DFT results

formula & space group & theory & result \\
\hline
ScIr2In & P4/mmm, tetragonal & r²SCAN & nearest neighbours (Ir–In) 2.79 Å; nearest neighbours (Sc–Ir) 2.79 Å \\
Sc2Ni6Al & P-3m1, trigonal & r²SCAN & nearest neighbours (Ni–Al) 2.34 Å; nearest neighbours (Sc–Ni) 2.68 Å \\